Computed values

1. *CH3CH(CH3)OH → *CH3CH(CH2)OH + *H on CH2CHCHCH2*-precovered Ru(0001), 2.0 CH2CHCHCH2* nm⁻², A = 1.02 nm²: harmonic transition-state theory on rev-vdW-DF2 (remark: this method missed its lab check on clean surfaces' barriers; any barrier to entering the layer is left out; may be too fast, as any rise to the separated fragments isn't counted) log10 of the reaction probability per collision from the gas (300 °C, if the layer doesn't block it) -4.4
2. reaction Sc(acac)3* → Sc(acac)2* + acac* on Al/Sc-terminated Al3Sc(111) precovered with 1.5 acac per nm², 2.03 nm² cell, acac: acetylacetonate: harmonic transition-state theory on RPBE//rev-vdW-DF2 (remark: the saddle has no imaginary mode on a rigid slab; DFT didn't follow the whole path; may be too fast, as any rise to the separated fragments isn't counted) log10 of the reaction probability per collision from the gas (300 °C, if the layer doesn't block it) -29.2
3. decomposition of surface-bound MoO2I2 to surface-bound MoOI2 and O on Mo(321) with 5.4 coadsorbed Si atoms per nm², A = 1.11 nm²: harmonic transition-state theory on rev-vdW-DF2 (remark: this method missed its lab check on clean surfaces' barriers; may be too fast, as any rise to the separated fragments isn't counted) log10 of the reaction probability per collision from the gas (300 °C) 0.0
4. the reaction H2O* → OH* + H* on Ir(111) precovered with 2.9 CH2CHCH2 per nm², 1.03 nm² cell: harmonic transition-state theory on RPBE//rev-vdW-DF2 (remark: any barrier to entering the layer is left out) log10 of the reaction probability per collision from the gas (300 °C, if the layer doesn't block it) -11.1